| Crystal | Symmetry | Case | Functional | Result |
|---|---|---|---|---|
| Ge8S4TeSe3 | Cm, No. 8 | - | rev-vdW-DF2 | theoretical density 4.860 g/cm³; average nearest-neighbor distance ⟨dNN⟩ 2.518 Å; a-axis lattice constant 8.804 Å; lattice parameter b 7.660 Å; c-axis lattice parameter 10.88 Å; lattice angle β of the conventional cell 90.01 ° |
| ordered Ta0.5Nb0.5C | P4/mmm, No. 123 | - | MACE-MPA-0 (machine-learned potential) | ΔEf -0.59 eV atom⁻¹ |
| La2PI2 | P-3m1, No. 164 | 2D form, 1 layer | PBE+D3(BJ) | average nearest-neighbor distance ⟨dNN⟩ 3.076 Å; thickness between the outermost atoms 7.498 Å; a-axis lattice constant 4.279 Å |
| germania | - | (101) slab, about 7 Å thick, with Se for the outermost O | PBE0@PBE | CBM depth below vacuum 4.03 eV |